First-principles data

compound; space group; case; method; remark; result
RhAl; Pm-3m; sheared along [-1-11] on (112), cell otherwise free to relax; PBEsol; -; "true stress in shear at 21% strain 10.6 GPa; true stress in shear at 24.5% strain 11.8 GPa; true stress in shear at 28% strain 12.8 GPa; true stress in shear at 31.5% strain 13.3 GPa; true stress in shear at 33.1% strain 13.4 GPa; true stress in shear at 35% strain 13.3 GPa"
InP; F-43m; sheared along [001] on (110), cell otherwise free to relax; PBEsol; -; "true stress in shear at 1.4% strain 0.60 GPa; true stress in shear at 3.5% strain 1.51 GPa; true stress in shear at 7% strain 3.00 GPa; true stress in shear at 10.5% strain 4.52 GPa; true stress in shear at 14% strain 6.02 GPa; true stress in shear at 17.5% strain 7.46 GPa"
Si; Fd-3m; ordered alloy with Te substituting for 1 of 16 Si atoms, electrically neutral F-43m cell of Si15Te, shear loading along [11-2] on (111), fully relaxed apart from the imposed shear; PBEsol; "the structure may change to another form before the highest stress; past the peak, where the crystal may have given way"; true stress in shear at 12.7% strain 2.31 GPa
Mo; Im-3m; in shear on (123) along [11-1], other stresses relaxed; PBEsol; -; "true stress in shear at 1.4% strain 1.95 GPa; true stress in shear at 3.5% strain 4.79 GPa; true stress in shear at 7% strain 9.13 GPa; true stress in shear at 10.5% strain 12.7 GPa; true stress in shear at 14% strain 15.3 GPa; true stress in shear at 17.5% strain 17.0 GPa"